Calculated properties

| Formula | Symmetry | Case | Functional | Remark | Result |
|---|---|---|---|---|---|
| Re2STe3 | P-3m1 | - | rev-vdW-DF2 | - | density 9.617 g/cm^3; nearest-neighbor distance averaged over all atoms 2.614 Å; lattice parameter a 3.409 Å; unit cell dimension c 27.02 Å; average nearest-neighbor distance at the 6-coordinate Re site 2.646 Å |
| Sn4ZnPdY2 | #123 | - | PET-OMat-S (machine-learned potential) | - | arithmetic mean of the Voigt and Reuss shear moduli 23.20 GPa; Hill Young's modulus EH 62.15 GPa; elastic tensor component C11 83.42 GPa; elastic tensor component C12 59.11 GPa; elastic tensor component C13 49.98 GPa; elastic tensor component C33 95.66 GPa |
| tetrataenite (FeNi) | - | - | LDA | without LO-TO splitting | highest phonon wavenumber at q = 0 (without LO–TO splitting) 311 cm^-1 |
| Ru3Sr2BaO9 | #65 | - | PBEsol | - | theoretical energy gap 0.0 eV |
| BaCaHf2O6 | P4/mmm | - | r2SCAN | - | theoretical energy gap 4.2 eV |
| rhombohedral BiFeO3 | R3c | +3% biaxial strain in the (0001) plane | HSEsol | - | theoretical energy gap 3.2 eV |
| AlBiSc2O6 | #146 | constrained to the Sc2InAlO6 lattice | HSE06 | - | theoretical energy gap 4.0 eV |
| GaTlMg10 | #5 | - | PET-MAD-S 1.6 (machine-learned potential) | - | arithmetic mean of the Voigt and Reuss shear moduli 17.30 GPa; Hill Young's modulus EH 44.97 GPa; Poisson's ratio νH in the Hill approximation 0.300; longitudinal acoustic velocity (polycrystalline average) 4.321 km/s; transverse wave speed cT in a polycrystalline solid 2.311 km/s; θD^el 273.9 K |